First-principles data

| crystal | space group | system | method | valence band maximum below the vacuum level [eV] |
|---|---|---|---|---|
| BiLuLi2S4(010) slab | #12 | 3.8 Å film | DFT (PBEsol) | 5.54 |